{"formula": "Cs2MoO2S2", "sg": "C2/c, #15", "xc": "r2SCAN+rVV10", "gap slope with pressure [meV/GPa]": -117, "calculated gap slope with log volume [eV]": 2.06, "calculated least direct gap slope with log volume [eV]": 1.00, "hydrostatic bulk modulus [GPa]": 17.6}